Ta2Ni3S8 [Pbam], V_S defect, site 4h at 0.08 0.36 0.5, in the growth that favours it most; r2SCAN with HSE06 band edges (remark: further charges may be stable); E_form at the VBM (q = +1) 0.77 eV; E_form at the VBM (q = 0) 1.40 eV; E_form at the VBM (q = -1) 2.67 eV; E_form at the VBM (q = -2) 4.12 eV
Lu2ZrO5 [Cmcm], H_i defect, in the growth that favours it most; r2SCAN with HSE06 band edges (remark: further charges may be stable); E_form at the VBM (q = +1) -2.15 eV; E_form at the VBM (q = 0) 2.58 eV; E_form at the VBM (q = -1) 5.62 eV